Simulation summary

We ran LDA on CaHf2O5 (Cmcm) (-1.5% biaxial strain in the (001) plane) and found that its computed minimum direct band gap is 4.889 eV.
When ordered InP<sub>0.5</sub>As<sub>0.25</sub>Sb<sub>0.25</sub> (P-4m2) (at a pressure of 4 GPa) is calculated with PBE+D4, the volume per atom is 27.0 Å³/atom.